compound; symmetry; theory; result
PdMnSeS3; Cm; DFT (LDA); maximum site-projected spin moment 2.643 μ_B
Hg3BeS4; P-43m; DFT-PBEsol; "G_VRH 22.89 GPa; E_Hill 61.73 GPa; elastic stiffness c11 86.23 GPa; elastic stiffness c12 58.74 GPa; elastic stiffness c44 32.21 GPa"
Al5Ti4Sc; P4/mmm; PET-OMat-S (machine-learned potential); lowest zone-center optical phonon frequency (negative if imaginary) 83.33 cm⁻¹
Pt2SnSe6; C2/m; rev-vdW-DF2; ΔHf -0.38 eV atom⁻¹